First-principles data

Ge1 Mn2 Ta1 (I4/mmm, No. 139)
functional: r2SCAN meta-GGA
mean atomic volume: 15 Å³ per atom

S3 U1 Y1 (Pnma, No. 62)
functional: r2SCAN meta-GGA
mean atomic volume: 22 Å³ per atom